Calculated properties

formula; symmetry; system; theory; remark; result
A15 V3Pt; Pm-3n; Al substituting for Pt, 12.5% Al; r²SCAN+SOC; -; N(E) within ~0.4 eV of EF 1.017 states/eV per atom
TiTaFeCo; F-43m; neutral Ta-on-Fe antisite, 32-atom cell; r²SCAN; -; "N(E) within ~0.4 eV of EF 0.621 states/eV per atom; spin polarisation near the Fermi level 55.21 %; highest spin magnetic moment among all atomic sites 1.396 μ_B"
Ta₈VN₉; Cc; middle pair; SG4; -; N(E) within ~0.4 eV of EF 0.079 states/eV per atom
TiMo₆Co; C2/m; neutral vacant Mo site (Va_Mo) (next to 3 Co, 10 Mo and 1 Ti), 24-atom cell; r²SCAN; doubtful: the average over energy may be far from the value at the Fermi level itself, and can even change the other way; N(E) within ~0.4 eV of EF 0.766 states/eV per atom
TiTe; P4/nmm; neutral N interstitial, 32-atom cell; rVV10; -; N(E) within ~0.4 eV of EF 0.765 states/eV per atom
Au₂AgAlTe₄; I-42m; -; r²SCAN+D4+SOC; -; N(E) within ~0.4 eV of EF 0.518 states/eV per atom
SrLaAg2Ge2; P-3m1; -; BLYP; -; N(E) within ~0.4 eV of EF 0.645 states/eV per atom
Y₃Pt₂AuZn₃; P31m; Ni substituting for Pt (Ni_Pt), 1 in 6; r²SCAN+rVV10; -; N(E) within ~0.4 eV of EF 0.623 states/eV per atom
PdCu₃; P6₃/mmc; neutral N at an interstitial site (Nᵢ), 24-atom cell; r²SCAN+rVV10; -; N(E) within ~0.4 eV of EF 0.317 states/eV per atom
Ba₂Au₂Al₆Si₃; I4mm; -; HSE; -; N(E) within ~0.4 eV of EF 0.261 states/eV per atom
auricupride (AuCu₃); -; -; HISS; -; N(E) within ~0.4 eV of EF 0.211 states/eV per atom
ordered CuGa₀.₅Al₁.₅; P-4m2; -; HSE12s; doubtful; N(E) within ~0.4 eV of EF 0.260 states/eV per atom